DFT results

Zr₃In, thin (0001)-oriented layer, ≈10 Å thick, In → Sn substitution at the outermost In sites
functional: HISS
density of states within about 0.2 eV of the Fermi level: 0.991 states/eV per atom